First-principles data

Within r2SCAN meta-GGA, the L12 Al3Sc Σ5 (310)[001] symmetric tilt boundary with Mo replacing Sc (0.95 solute atoms per nm²) is found to have a shortest Mo-Al contact of 2.71 angstrom and a change in grain boundary normal expansion with respect to the clean boundary of -0.04 angstrom.